| Compound | Symmetry | Functional | Result |
|---|---|---|---|
| GeSi2O6 | C2 | PBE | volume per atom 13.6 Å³/atom |
| ordered In0.5Ga0.5N | P3m1, no. 156 | MACE-MPA-0 (machine-learned potential) | incompressibility 117 GPa |